First-principles data

We ran HSE06 on the point defect Fe_i in c-boron nitride (charge state +2) (remark: from a small supercell, whose images affect the defect strongly; rough, as a distortion around the defect is nearly unstable) and found that its radial force constant k_r between Fe and each of its 4 nearest B neighbours is 18.6 eV/Å², its radial force constant k_r between Fe and each of its 3 nearest N neighbours is 19.7 eV/Å² and its radial spring constant between iron and the 4th to 6th closest nitrogen atoms is 17.9 eV/Å².